Simulation summary

Q: What does r2SCAN give for Li$_{3}$AgPu$_{2}$Se$_{6}$ (C2/m, no. 12)?
A: The distance to the next valence band of its spin is 0.17 eV.